{"compound": "CoSi2", "space_group": "Fm-3m", "system": "fluorite-type structure, in shear on (111) along [-1-12], other stresses relaxed", "method": "r²SCAN", "volume change (at 1.4% shear strain) [%]": 0.0, "volume change (at 3.5% shear strain) [%]": 0.0, "volume change (at 7% shear strain) [%]": 0.1, "volume change (at 10.5% shear strain) [%]": 0.2}
{"compound": "COOH* fragmentation step giving CO* + OH* on an Ir(211) slab", "method": "harmonic transition-state theory on r2SCAN+rVV10//rev-vdW-DF2", "remark": "the same calculation in rev-vdW-DF2 missed its lab check on barriers", "log10 of the forward rate constant in s⁻¹ (200 °C)": 8.9, "log10 of the forward rate constant in s⁻¹ (300 °C)": 9.7, "log10 of the forward rate constant in s⁻¹ (400 °C)": 10.3, "log10 of the backward rate constant in s⁻¹ (300 °C, per site at unit coverages)": -1.4}
{"compound": "Al(CH3)F2(ads) on Mo(110)", "method": "rev-vdW-DF2", "remark": "some starts fell apart, so it may be short-lived", "zero-point energy change on adsorption [eV]": 0.01, "net Bader charge on the adsorbate [e]": -0.36, "work function change on adsorption (one adsorbate per 1.12 nm²) [eV]": 0.02, "highest harmonic wavenumber of the adsorbate [cm-1]": 3026}
{"compound": "α-cristobalite SiO2(101) with 4.9 Si-H per nm²", "system": "etch step (*O)3SiH + HF(g) + HF(g) → (*O)2SiHF + *OH + HF(g) (HF breaking the Si-O back bond, with a second HF as the proton's relay), 1.63 nm² supercell", "method": "RPBE//r2SCAN+rVV10", "remark": "not checked against measurements; a better way to the gas may need less", "desorption energy of the gaseous product [eV]": 0.16}
{"compound": "isolated neutral Ru–Re atom pair", "system": "lowest potential curve found, separated-atom asymptote set to zero", "method": "scalar-relativistic ωB97M-V", "remark": "not checked against measurements", "interaction energy (0.8 Å apart) [eV]": 653.2, "interaction energy (0.9 Å apart) [eV]": 383.0, "interaction energy (1 Å apart) [eV]": 227.3}
{"compound": "indium zinc oxide (amorphous, 1 In per 1 Zn)", "system": "O atom (neighbours In at 2.07 Å (which has 4 O), Zn at 2.10 Å (5 O), In at 2.12 Å (5 O), In at 2.16 Å (5 O); 2.83 Å from the defect) with the most spin in its sphere at an O vacancy (charge +1; the missing O was bonded to 3 In; nearest metals In at 2.2 Å, In at 2.2 Å, In at 2.4 Å, Zn at 3.2 Å and Zn at 3.4 Å)", "method": "r²SCAN", "remark": "not checked against measurements; a learned potential made the glass; it may ionize in a larger cell; this form is never the stable one in HSE06", "isotropic ¹⁷O hyperfine coupling [MHz]": -84.0, "principal ¹⁷O hyperfine value (smallest in size) [MHz]": -68.0, "principal ¹⁷O hyperfine value (middle in size) [MHz]": -69.0, "principal ¹⁷O hyperfine value (largest in size) [MHz]": -115}
{"compound": "Si(100)-(2×1), with one NH2 and one H on each dimer, and every NH2 on the same side of the row", "system": "reaction aniline → NHPh* + H* (by N-H scission, opening one of the surface's Si-Si bonds), 1.18 nm² cell", "method": "ωB97M-V//r2SCAN+rVV10", "remark": "not checked against measurements", "reaction energy (from the separated reactants to the adsorbed products) [eV]": -0.88}
{"compound": "Cu(111) (clean surface)", "system": "bis(cyclopentadienyl)ruthenium adsorbed on a full inhibitor layer of ethanol (bound by EtOH → C2H5O* + ½ H2; 4.7 per nm²), 1.48 nm² surface unit cell", "method": "r2SCAN+rVV10", "remark": "not checked against measurements; the inhibitors move aside, over an unknown barrier", "molecular adsorption energy (negative if bound) [eV]": -0.55}